According to r2SCAN meta-GGA, the HfTiO4/GaN insulator-semiconductor interface (remark: a learned potential made the glass) has a gate insulator density ρ_ins of 6.182 g/cm3 and an ε_inf (insulator) of 4.397.

At the r2SCAN meta-GGA level, the Y0.8Al0.2O1.5/GaN insulator-semiconductor interface (remark: a learned potential made the glass) shows a gate insulator density ρ_ins of 4.629 g/cm3 and an ε_inf (insulator) of 3.567.

According to r2SCAN meta-GGA, amorphous B0.9Al0.1O1.29N0.14 on GaN (remark: a learned potential made the glass) has a gate insulator density ρ_ins of 1.712 g/cm3 and an ε_inf (insulator) of 2.125.

At the r2SCAN meta-GGA level, amorphous Zr0.7P0.3O1.31N0.56 on monolayer WSe2 (remark: a learned potential made the glass; this method failed its lab check) shows a gate insulator density ρ_ins of 4.506 g/cm3 and an ε_inf (insulator) of 4.534.

At the r2SCAN meta-GGA level, amorphous Y0.6Al0.4O1.5 on monolayer MoS2 (remark: a learned potential made the glass; this method failed its lab check) shows a gate insulator density ρ_ins of 4.285 g/cm3 and an ε_inf (insulator) of 3.353.

At the r2SCAN meta-GGA level, the Hf0.6La0.4O1.54N0.17/GaAs insulator-semiconductor interface (remark: a learned potential made the glass; this method failed its lab check) shows a gate insulator density ρ_ins of 7.912 g/cm3 and an ε_inf (insulator) of 4.410.

At the r2SCAN meta-GGA level, the P0.9Hf0.1O2.45/4H-SiC insulator-semiconductor interface (remark: a learned potential made the glass) shows a gate insulator density ρ_ins of 2.386 g/cm3 and an ε_inf (insulator) of 2.108.

According to r2SCAN meta-GGA, the Hf0.8Sc0.2O1.38N0.35/GaN insulator-semiconductor interface (remark: a learned potential made the glass) has a gate insulator density ρ_ins of 8.321 g/cm3 and an ε_inf (insulator) of 4.723.

At the r2SCAN meta-GGA level, the Zr0.8Ta0.2O2.1/1L-WSe2 insulator-semiconductor interface (remark: a learned potential made the glass; this method failed its lab check) shows a gate insulator density ρ_ins of 5.717 g/cm3 and an ε_inf (insulator) of 4.377.

At the r2SCAN meta-GGA level, the B0.8Hf0.2O1.6/4H-SiC insulator-semiconductor interface (remark: a learned potential made the glass) shows a gate insulator density ρ_ins of 3.179 g/cm3 and an ε_inf (insulator) of 2.366.

According to r2SCAN meta-GGA, the Dy0.9Hf0.1O1.55/GaP insulator-semiconductor interface (remark: a learned potential made the glass; this method failed its lab check) has a gate insulator density ρ_ins of 8.281 g/cm3 and an ε_inf (insulator) of 3.834.

At the r2SCAN meta-GGA level, the Lu0.8Ti0.2O1.6/Si insulator-semiconductor interface (remark: a learned potential made the glass; this method failed its lab check) shows a gate insulator density ρ_ins of 8.281 g/cm3 and an ε_inf (insulator) of 3.940.

According to r2SCAN meta-GGA, the LaO1.09N0.27/Si insulator-semiconductor interface (remark: a learned potential made the glass; this method failed its lab check) has a gate insulator density ρ_ins of 5.848 g/cm3 and an ε_inf (insulator) of 4.735.

At the r2SCAN meta-GGA level, the La0.9Ca0.1O1.45/Si insulator-semiconductor interface (remark: a learned potential made the glass; this method failed its lab check) shows a gate insulator density ρ_ins of 5.599 g/cm3 and an ε_inf (insulator) of 4.005.

According to r2SCAN meta-GGA, amorphous Sn0.8Ga0.2O1.9 on GaN (remark: a learned potential made the glass) has a gate insulator density ρ_ins of 5.925 g/cm3 and an ε_inf (insulator) of 3.996.

According to r2SCAN meta-GGA, the SiO0.44N1.04/1L-MoS2 insulator-semiconductor interface (remark: a learned potential made the glass; this method failed its lab check) has a gate insulator density ρ_ins of 2.609 g/cm3 and an ε_inf (insulator) of 3.225.

At the r2SCAN meta-GGA level, the Ge0.9Ta0.1O2.05/GaN insulator-semiconductor interface (remark: a learned potential made the glass) shows a gate insulator density ρ_ins of 3.858 g/cm3 and an ε_inf (insulator) of 2.632.

At the r2SCAN meta-GGA level, amorphous Sr2Y2O5 on GaN (remark: a learned potential made the glass) shows a gate insulator density ρ_ins of 4.574 g/cm3 and an ε_inf (insulator) of 3.481.

According to r2SCAN meta-GGA, amorphous Ga0.8Si0.2O1.16N0.29 on GaN (remark: a learned potential made the glass) has a gate insulator density ρ_ins of 4.208 g/cm3 and an ε_inf (insulator) of 3.296.

According to r2SCAN meta-GGA, the P0.9Ti0.1O2.45/Ge7Sn insulator-semiconductor interface (remark: a learned potential made the glass; this method failed its lab check) has a gate insulator density ρ_ins of 1.925 g/cm3 and an ε_inf (insulator) of 2.111.

At the r2SCAN meta-GGA level, the Ga0.7Mg0.3O1.16N0.13/Si insulator-semiconductor interface (remark: a learned potential made the glass; this method failed its lab check) shows a gate insulator density ρ_ins of 4.445 g/cm3 and an ε_inf (insulator) of 3.409.

According to r2SCAN meta-GGA, the Ho0.7Si0.3O1.41N0.16/Ge insulator-semiconductor interface (remark: a learned potential made the glass; this method failed its lab check) has a gate insulator density ρ_ins of 6.866 g/cm3 and an ε_inf (insulator) of 3.485.

At the r2SCAN meta-GGA level, the B0.7Sc0.3O1.5/AlGaAs2 insulator-semiconductor interface (remark: a learned potential made the glass; this method failed its lab check) shows a gate insulator density ρ_ins of 2.281 g/cm3 and an ε_inf (insulator) of 2.576.

According to r2SCAN meta-GGA, the Si0.7Ge0.3O2/GaN insulator-semiconductor interface (remark: a learned potential made the glass) has a gate insulator density ρ_ins of 2.598 g/cm3 and an ε_inf (insulator) of 2.217.